Ta7Ru6B8 in P6/m; DFT-r2SCAN; bulk modulus: 310 GPa
Ag<sub>3</sub>STe in P-3; r2SCAN+rVV10; bulk modulus: 68 GPa